## a rearranged form of bare monoclinic HfO2(001), after replacing 2.8 O per nm² by 2 Cl each, 1.05 nm² cell
r2SCAN+rVV10 results
remark: a rebuilt layer, which a real surface needn't reach
vacuum potential energy step change from the unmodified surface, relative to the deep-slab potential: 0.10 eV

## hydroxylated rutile SnO2(110), with 4.7 terminal OH and 4.7 bridging OH per nm², after adsorbing 6.2 HF per nm², 1.29 nm² cell
HSE06//r2SCAN+rVV10 results
remark: sensitive to the slab's thickness
vacuum potential energy step change from the unmodified surface, relative to the deep-slab potential: 0.42 eV

## 4H-SiC(0001), with one H on each top Si atom, after replacing 9.2 H per nm² by F, in-plane supercell area: 0.98 nm2
r2SCAN+rVV10 results
remark: a rebuilt layer, which a real surface needn't reach; on the hexagonally stacked one of this polytype's two terraces; this method missed its lab check on level shifts
vacuum potential energy step change from the unmodified surface, relative to the deep-slab potential: 1.61 eV

## hydroxylated α-Al2O3(0001), with 15.3 bridging OH per nm², after adsorbing 4.4 HCl per nm², 1.37 nm² cell
RPBE//r2SCAN+rVV10 results
vacuum potential energy step change from the unmodified surface, relative to the deep-slab potential: 2.94 eV